First-principles data

formula & symmetry & case & method & remark & result \\
\hline
C & Fd-3m & O migration by the interstitial mechanism, path: the lowest for long-range travel, charge 0 & HSE06 & - & migration energy 3.11 eV \\
indium gallium oxide (amorphous, 1 In per 1 Ga) & - & In atom (neighbours O at 2.08, 2.14, 2.26, 2.33 and 2.41 Å; H at 1.78 Å; nearest metal Ga at 2.92 Å; 1.78 Å from the defect) at interstitial H (charge -1; as H on metal; nearest metals In at 1.8 Å, Ga at 2.1 Å, In at 2.3 Å, Ga at 3.3 Å and In at 3.4 Å) & LAK ΔSCF on r2SCAN geometries & not checked against measurements; a learned potential made the glass; usually not the lowest form at this charge; without the cell's charged background, about 0.2 eV higher per unit of positive charge & In 3d binding energy relative to the average for indium in the defect-free film -0.44 eV \\
AlN & P6$_3$mc, #186 & wurtzite structure, under a constant hydrostatic pressure of 8 GPa, in shear on (0001) along [1-100], other stresses relaxed, stress and strain counted from the hydrostatic state & r2SCAN & - & volumetric strain at a shear strain of 1.4% 0.0 %; volumetric strain at a shear strain of 3.5% 0.0 %; volumetric strain at a shear strain of 7% 0.0 %; volumetric strain at a shear strain of 10.5% -0.1 %; volumetric strain at a shear strain of 14% -0.3 %; volumetric strain at a shear strain of 17.5% -0.6 % \\
the gas-phase dissociative ionization e⁻ + AlBr2I → AlBrI⁺ + Br + 2 e⁻ & - & - & CCSD(T)//ωB97X-D3(BJ) & not checked against measurements & thermochemical onset at 0 K 11.49 eV \\
CW & P$\bar{6}$m2, #187 & random substitution of carbon by nitrogen, 2.9 per 100 lattice sites, or 6% of the C sites & PBEsol & - & typical d$_{NN}$(N–N) 5.16 Å; typical nearest-neighbor distance from N to C 2.82 Å; typical nearest-neighbor distance from N to W 2.19 Å; typical d$_{NN}$(C–C) 2.83 Å; typical nearest-neighbor distance from C to W 2.18 Å; typical d$_{NN}$(W–W) 2.82 Å \\
m-HfO$_2$ & - & Au$_\text{Hf}$ defect, charge +2, spin 1/2, about C1 symmetry, nucleus: O with 1 Au at 2.01 Å and 2 Hf at 2.16 to 2.22 Å, 2.64 Å from the atom with the most spin & HSE06 & - & local p-channel spin population (PAW-sphere projection) 0.029 electrons \\
clean Si(100)-p(2×2) surface with asymmetric dimers & - & C atom (bonded to O and Cr, and to Si of the surface) of intact adsorbed Cr(CO)6, coverage 0.85 per nm² & r2SCAN ΔSCF on r2SCAN+rVV10 geometries & not checked against measurements & initial-state part of the C 1s shift (relative to C bonded to O and Cr in gaseous Cr(CO)6) -0.06 eV \\
MoOCl adsorbed on Mo/Si-terminated tetragonal MoSi2(110) & - & - & rev-vdW-DF2 & - & adsorption zero-point energy difference, adsorbed minus free state 0.05 eV; net Bader charge of the adsorbate -0.79 e; work function change upon adsorption at one adsorbate per 1.25 nm² 0.12 eV; highest adsorbate normal-mode frequency (harmonic approximation) 726 cm^-1 \\
indium zinc oxide (amorphous, 2 In per 1 Zn) & - & In atom (neighbours O at 2.05, 2.13, 2.18, 2.19 and 2.19 Å; nearest metal In at 3.03 Å; 2.13 Å from the defect) at an O vacancy (charge +1; the missing O was bonded to 3 In; nearest metals In at 2.0 Å, In at 2.1 Å, In at 2.9 Å, In at 3.2 Å and In at 3.7 Å) & LAK on r2SCAN geometries & a learned potential made the glass; it may ionize in a larger cell; this form is never the stable one in HSE06 & spin-up minus spin-down s-electron count in the atomic PAW sphere 0.011 electrons; l = 1 projected spin population in the atom's PAW augmentation sphere 0.003 electrons; d-projected spin population within the atomic PAW sphere 0.002 electrons \\
gas-phase dissociative ionization e⁻ + SiF(NHMe) → SiF⁺ + NHMe + 2 e⁻ & - & - & r2SCAN-D4//ωB97X-D3(BJ) & not checked against measurements & thermochemical onset at 0 K 11.77 eV \\
R3m InGaZnO$_4$ with Al substituted for 4% of the In atoms (4.9×10²⁰ cm⁻³) & - & crystal with Ga and Zn in separate layers, periodic array of neutral dopants, at the undoped r2SCAN lattice, no spin-orbit coupling & TASK on r2SCAN geometries & the same calculation in HSE06 missed its lab check & computed ΔE$_g$ on doping (host-like band edges) 0.006 eV \\
bare Ge(100), with buckled dimers (p(2×2)) & - & Cl atom (bonded to Mo, and to Ge of the surface) of intact adsorbed MoO2Cl2, coverage 0.78 per nm² & PBEsol ΔSCF on r2SCAN+rVV10 geometries & not checked against measurements & Cl 2p3/2 core-electron binding energy shift (ΔCEBE) relative to Cl bound to Mo in an isolated MoO$_2$Cl$_2$ molecule -2.76 eV \\